First-principles data

Crystal & Space group & Case & Theory & Remark & Result \\
\hline
trigonal CoAuCu$_4$Sn$_6$ & P$\bar{3}$m1 & at 20 GPa & hybrid DFT (HSE06) & - & N(E) within ~0.4 eV of E$_F$ 0.251 states/eV per atom \\
trigonal Ti$_3$VC$_2$P$_2$ & P$\bar{3}$m1 & - & hybrid DFT (HSE06) & - & N(E) within ~0.4 eV of E$_F$ 0.330 states/eV per atom \\
trigonal ordered Ba$_{0.5}$Sr$_{0.5}$Co$_2$O$_4$ & P$\bar{3}$ & +3% [0001] uniaxial strain, lateral dimensions fixed & DFT (PBEsol) & - & magnetic moment 0.00 Bohr magnetons per atom \\
ZrPd3Ge4 & Pm & - & optPBE-vdW & doubtful: it includes the strain energy of another functional's geometry & ΔH$_f$ -0.35 eV per atom \\